1. Ag₃Te in #139, (100) face, film thickness 10.7 Å: hybrid DFT (HSE06) calculated Eg 0.00 eV
2. Ta3Nb5Pb in Imm2: SevenNet-0 (machine-learned potential) formation energy per atom 0.08 eV/atom
3. TiWSi in #62: vdW-DF-cx (remark: doubtful: it includes the strain energy of another functional's geometry) formation energy per atom -0.56 eV/atom
4. HfMoSn₂Se₈ in #12: hybrid DFT (HSE06) (remark: not the ground state) magnetization M 0.16 μB/atom